compound	symmetry	system	method	remark	result
Hf3N4	No. 220	+2.4% biaxial strain in (001), no Poisson relaxation	GGA-PBEsol	doubtful	strain energy per atom 15.95 meV atom⁻¹
MnCrO4	No. 11	uniaxially strained by -0.8% along [001]	MACE-MPA-0 (machine-learned potential)	-	strain energy per atom 0.311 meV atom⁻¹; uniaxial stress σ (positive in tension) -1.168 GPa
ordered Hf0.6Zr0.4C	No. 12	[001] axis strained by +1.6%, remaining dimensions unchanged	PET-OMat-S (machine-learned potential)	-	strain energy per atom 4.363 meV atom⁻¹; uniaxial stress σ (positive in tension) 6.815 GPa
SrBaTi2O6	P4/mmm	-2% biaxial strain in the (001) plane	rigid-ion Morse (force field)	-	strain energy per atom 7.653 meV atom⁻¹; average in-plane stress (σxx + σyy)/2 (tensile > 0) -5.101 GPa
Co2LaAs2	No. 139	+1.5% (001) biaxial strain	SevenNet-0 (machine-learned potential)	-	strain energy per atom 1.640 meV atom⁻¹; average in-plane stress (σxx + σyy)/2 (tensile > 0) 1.186 GPa
Cr4FeMnS8	No. 216	uniaxially strained by -2% along [110]	SevenNet-0 (machine-learned potential)	not the ground state	strain energy per atom 1.446 meV atom⁻¹; uniaxial stress σ (positive in tension) -1.278 GPa
Ga5P2As2Sb	No. 8	+2% biaxial strain in (001), no Poisson relaxation	GGA-PBEsol	-	strain energy per atom 8.574 meV atom⁻¹; average in-plane stress (σxx + σyy)/2 (tensile > 0) 3.063 GPa
AlLiPI	No. 186	+1% (0001) biaxial strain	GGA-PBEsol	-	strain energy per atom 0.900 meV atom⁻¹; average in-plane stress (σxx + σyy)/2 (tensile > 0) 0.582 GPa
PbO	Pmn21	+0.75% biaxial strain in the (010) plane	r²SCAN+rVV10	-	strain energy per atom 0.323 meV atom⁻¹; average in-plane stress (σxx + σyy)/2 (tensile > 0) 0.619 GPa
GaAl3Sb2As2	No. 42	+0.8% (001) biaxial strain	MACE-MPA-0 (machine-learned potential)	-	strain energy per atom 0.767 meV atom⁻¹; average in-plane stress (σxx + σyy)/2 (tensile > 0) 0.577 GPa
PbZr2SiO8	No. 119	uniaxially strained by +1.6% along [001]	GGA-PBEsol	-	strain energy per atom 2.969 meV atom⁻¹; uniaxial stress σ (positive in tension) 4.787 GPa
InSb-I	-	[001] axis strained by +2%, remaining dimensions unchanged	optB88-vdW	-	strain energy per atom 2.454 meV atom⁻¹; uniaxial stress σ (positive in tension) 1.050 GPa
ZrHfCSe	No. 160	-2.4% (0001) biaxial strain	GGA-PBEsol	-	strain energy per atom 18.71 meV atom⁻¹; average in-plane stress (σxx + σyy)/2 (tensile > 0) -7.824 GPa
AlGa6P7	No. 160	uniaxially strained by +1% along [11-20]	GFN1-xTB (tight binding)	-	strain energy per atom 0.696 meV atom⁻¹; uniaxial stress σ (positive in tension) 0.995 GPa
Al2GaInN4	No. 8	uniaxially strained by +3% along [001]	PET-MAD-S 1.6 (machine-learned potential)	-	strain energy per atom 9.044 meV atom⁻¹; uniaxial stress σ (positive in tension) 8.163 GPa
h-ScN	No. 194	uniaxially strained by -2% along [0001]	PET-MAD-S 1.6 (machine-learned potential)	-	strain energy per atom 6.111 meV atom⁻¹; uniaxial stress σ (positive in tension) -7.576 GPa